First-principles data

[r²SCAN+rVV10 shifted to the HSE06 gap] InSmBa3S6 in R-3c: long-wavelength index of refraction = 2.34, clamped-ion dielectric permittivity ε(∞) = 5.46, 589 nm refractive index = 2.46, Δn(λ → ∞) = 0.089, birefringence (λ = 589 nm) = 0.117, Abbe number = 15